Simulation summary

r²SCAN (our DFT code, four layers) predicts that O/Pd(1 ML)/Ru/Ir(111) has a O adsorption energy at 1/4 ML of -0.98 eV and a O adsorption energy from 1/4 to 1/2 ML of -0.33 eV.
HSE06 predicts that the boron jump along the Si⁰-Si¹⁺-O linkage (entry 47, with a bond length of 2.34 Å for Si-Si and an angle of 145° for Si-O-Si) in model E of the Si(110)-SiO<sub>2</sub> interface with net charge +1 has a formation energy relative to the atom in crystalline Si and a host with the same charge of 1.98 eV, an energy change in the hop of -2.20 eV and a migration barrier of 0.22 eV.
r2SCAN gives Ga substituting for Ge in plane 5 (site 3, 1 Ge and 3 Si neighbors) at the a-Ti<sub>0.50</sub>(Si,Ge)0.50/Si<sub>0.5</sub>Ge<sub>0.5</sub> interface, sample 4 a volume added by the dopant of -1.98 Å³, an energy left once the dopant is taken out of 0.0010 eV and a volume change left once the dopant is taken out, in size of 0.90 Å³.
HSE06 (VASP, on a learned potential's structure, mesh: 2) gives Si hopping along Si³⁺-O-Si⁴⁺ in amorphous SiO2 with an oxygen vacancy (across 4: Si-O-Si 119°) an energy change in the hop of -0.430 eV.
r²SCAN (our DFT code, on a learned potential's structure, mesh ang: 32) gives Mo Σ3(111) GB + C_i (site 2, 2× cell) a segregation energy per defect of -2.26 eV and a boundary energy of 1.03 J/m².
BEEF-vdW (VASP) gives oxygen on W(110) at -3% strain a O adsorption energy at 1/4 ML of -3.92 eV.
r²SCAN (VASP, relaxed, cutoff ev: 450) gives a-Ti<sub>0.50</sub>Si<sub>0.50</sub>/Si (contact sample 14, dopant: B_Si, plane 4, site 4, NN: 4 Si) a segregation energy from the bulk of -0.56 eV, a shift of the electron barrier of 0.518 eV and a volume added by the dopant of -11.3 Å³.
kinetic Monte Carlo on r²SCAN (VASP) gives the oxygen left on a one-atom-thick platinum overlayer on the (0001) face of ruthenium by an exposure of 1000 L to O<sub>2</sub> at 250 K an oxygen coverage of 0.00 ML.
the mean of r²SCAN and BEEF-vdW predicts that an oxygen adlayer on a Ni(111) slab strained by +4.8% has a O adsorption energy at 1/4 ML of -2.58 eV, a upright O vibration at 1/4 ML of 443 cm⁻¹ and an energy of swapping the top two layers under oxygen of 0.00 eV/atom.
r²SCAN (VASP, on a learned potential's structure, cutoff ev: 450, mesh ang: 45) predicts that the Cu Σ3(110) twist GB has a boundary energy of 0.819 J/m².
r2SCAN gives interstitial C in an amorphous Ti<sub>0.50</sub>Si<sub>0.50</sub> contact film on Si (site 2, coordinated to 1 Ti, sample 4) a volume added by the dopant of 11.9 Å³, an energy left once the dopant is taken out of 0.00029 eV and a volume change left once the dopant is taken out, in size of 0.11 Å³.
the mean of r²SCAN and BEEF-vdW predicts that O/Mo(1 ML)/Pt/Pd(111) has a O adsorption energy at 1/4 ML of -4.20 eV, a O adsorption energy from 1/4 to 1/2 ML of -4.19 eV and an energy of swapping the top two layers under oxygen of 1.2 eV/atom.
BEEF-vdW (Quantum ESPRESSO) predicts that O2 on a monolayer of Pd on Au(111), with oxygen at 1/4 ML has a O2 dissociation barrier of 0.78 eV, a O2 dissociative adsorption energy of -1.33 eV and a work function before O2 arrives of 5.88 eV.
r²SCAN (VASP, relaxed, cutoff ev: 450, datasets: semicore) gives B for Ge in the film (site 5, with 2 Ti, 2 Ge and 2 Si as neighbours) at a contact of amorphous Ti0.50(Si,Ge)0.50 on Si0.5Ge0.5, wide sample 9 a segregation energy from the bulk of 0.06 eV, a shift of the electron barrier of 0.014 eV and a volume added by the dopant of -12.1 Å³.
the mean of r²SCAN and BEEF-vdW gives an oxygen adlayer on an Ir(111) slab strained by +0.5% a O adsorption energy at 1/4 ML of -1.62 eV, a O adsorption energy from 1/4 to 1/2 ML of -1.34 eV, a O adsorption energy from 1/2 to 1 ML of -0.42 eV and an energy of swapping the top two layers under oxygen of 0.00 eV/atom.
HSE06 (VASP) predicts that atomic oxygen on the Ta monolayer supported on Nb(110) has a O adsorption energy from 1/2 to 1 ML of -3.92 eV.
PET-MAD (a learned potential) gives a Σ3(111) grain boundary in W with P for its tight atom, in a 2-fold cell a segregation energy per defect of -2.44 eV and an excess volume of 0.539 Å.
CCSD(T) at the basis limit gives the insertion of Al(OH) into FH2Si-F a binding energy of the complex of 10.28 kJ/mol, an insertion barrier of 74.93 kJ/mol and a reaction energy of -87.96 kJ/mol.
r²SCAN (our DFT code, free layers: 2, k points: 12, layers: 4) predicts that O<sub>2</sub> on 1 ML Pd/Pt(111) with 3/8 ML coadsorbed oxygen (distant from the pair) has a O2 dissociation barrier of 0.45 eV, a O2 dissociative adsorption energy of -0.79 eV and a work function before O2 arrives of 6.06 eV.
r²SCAN (VASP, relaxed, k points: 4, spin orbit: False) gives substitutional Sn on Si site 2 (1 Ge and 3 Si neighbors) in layer 3 of the a-Ti<sub>0.33</sub>(Si,Ge)0.67/Si<sub>0.5</sub>Ge<sub>0.5</sub> interface (sample 4) a segregation energy from the bulk of -0.11 eV, a shift of the electron barrier of 0.011 eV and a volume added by the dopant of 7.98 Å³.
r²SCAN (VASP, free layers: 2, k points: 12, layers: 4, spin orbit: False) gives atomic oxygen on the Tc monolayer supported on Os(0001) a O adsorption energy at 1/4 ML of -3.90 eV and a upright O vibration at 1/4 ML of 526 cm⁻¹.
HSE06 (VASP, unrelaxed) predicts that the S-doped a-Ti<sub>0.50</sub>Si<sub>0.50</sub>/Si contact (wide sample 9, dopant on Si site 1 in the film, next to 2 Ti + 2 Si) has a segregation energy from the bulk of -1.75 eV and a shift of the electron barrier of -0.101 eV.
r²SCAN (VASP) predicts that O2 on Ru(0001), with oxygen at 1/4 ML has a O2 dissociation barrier of 0.00 eV, a O2 dissociative adsorption energy of -4.32 eV and a work function before O2 arrives of 5.14 eV.
r²SCAN (VASP, unrelaxed) predicts that the P-for-Si substitution in layer 1 of wide a-Ti<sub>0.50</sub>Si<sub>0.50</sub>/Si interface sample 6 (site 5, NN: 1 Ti + 4 Si) has a segregation energy from the bulk of -0.4 eV and a shift of the electron barrier of -0.098 eV.
r²SCAN (VASP, on a learned potential's structure, cutoff ev: 450, mesh ang: 32) predicts that the Σ17(530) GB of Cu with O inserted in cavity 1 has a segregation energy per defect of -1.19 eV.
HSE06 (VASP, on relaxed structures, arrangements: 3) gives B hopping along Se(for O)-Si⁴⁺-O at a Si(111)/SiO2 interface, model B (around 27: Si-O-Si 142° and 136°) a formation energy relative to the atom in crystalline Si of 1.02 eV.
HSE06+SOC gives substitutional Al on Si site 1 (1 Ge and 3 Si neighbors) in layer 1 of the a-Ti<sub>0.33</sub>(Si,Ge)0.67/Si<sub>0.5</sub>Ge<sub>0.5</sub> interface (sample 3) a segregation energy from the bulk of -0.45 eV and a shift of the electron barrier of 0.426 eV.
PET-MAD (a learned potential) predicts that the Σ3(112) GB of Cu with S_i at site 1 and O_Cu at the tight site has a segregation energy per defect of -0.48 eV and an excess volume of 1.55 Å.
CCSD(T) (Psi4, jul-cc-pV(D+d)Z) gives the HF + (HO)<sub>3</sub>Si-OSi(OH)<sub>3</sub> reaction a reaction energy of -0.043 eV.
r²SCAN (CP2K, on a learned potential's structure) predicts that S hopping along Si¹⁺-O-Si⁴⁺ at a Si(110)/SiO2 interface, model A (across 28: Si-O-Si 150°) has a migration barrier of 1.76 eV.
CCSD(T) at the basis limit predicts that the insertion Al(CH<sub>3</sub>) + H<sub>3</sub>Si–SiH<sub>2</sub>CH<sub>3</sub> → H<sub>3</sub>Si–Al(CH<sub>3</sub>)–SiH<sub>2</sub>CH<sub>3</sub> has an insertion barrier of 81.23 kJ/mol and a reaction energy of -106.36 kJ/mol.
r²SCAN (our DFT code, on a learned potential's structure, coarse mesh) predicts that the N-doped Rh Σ11(113) grain boundary (interstitial site 1, 2-fold cell) has a segregation energy per defect of -0.46 eV.